Crystal; Space group; Theory; Atomic volume [Å^3/atom]
KOCN; Amm2; PBEsol; 19